compound & space group & system & method & formation energy [eV per atom] \\
\hline
WIn2N4 & Pmn2_1 & spin polarization neglected & DFT-r2SCAN & -0.1 \\